{"compound": "Hf₃S₃Se₂Te", "space_group": "Cm, #8", "system": "same cell size and shape as Mo₃S₃Se₂Te", "method": "rev-vdW-DF2", "average DOS within approximately ±0.2 eV of the Fermi level [states/eV per atom]": 0.512}
{"compound": "P₂OS₂", "space_group": "C2/m, #12", "method": "rev-vdW-DF2", "harmonic average of the effective mass of holes over crystal directions [m_e]": 0.904}
{"compound": "ordered CdS₀.₂₅Te₀.₇₅", "space_group": "R3m, #160", "method": "DFT (r2SCAN)", "density [g/cc]": 5.495, "mean NN distance [Å]": 2.727, "a [Å]": 4.519, "unit-cell parameter c [Å]": 44.31, "⟨d⟩ from the Cd site to its 4 NNs [Å]": 2.772}
{"compound": "BaPtGe₂", "space_group": "R3̄m, #166", "method": "TM", "average DOS within approximately ±0.2 eV of the Fermi level [states/eV per atom]": 0.376, "Fermi-surface average of vF [10⁵ m/s]": 5.926}